Crystal, Symmetry, Case, Method, Remark, Result
CaMgSn2O6, #38, 1/1 SL, DFT-PBEsol, -, "relative permittivity ε_r (electronic contribution, averaged over directions) 4.329; directionally averaged long-wavelength refractive index 2.081"
HfGaSn2, #139, -, DFT-PBEsol, -, density of states N(E) averaged over approximately E_F ± 0.4 eV 0.578 states/eV per atom
Mn2VSi, #216, -, DFT-PBEsol, doubtful, a 5.671 angstrom; mass per unit volume 6.880 g cm⁻³; nearest-neighbor distance averaged over all atoms 2.456 angstrom; average distance between Mn and its 8 nearest neighbours 2.456 angstrom
BaPt2Cu2Au, #66, -, DFT (r2SCAN), -, a 5.656 angstrom; unit-cell parameter b 9.472 angstrom; unit cell dimension c 8.481 angstrom; mass per unit volume 12.45 g cm⁻³; nearest-neighbor distance averaged over all atoms 2.724 angstrom; average distance between Cu and its 8 nearest neighbours 2.709 angstrom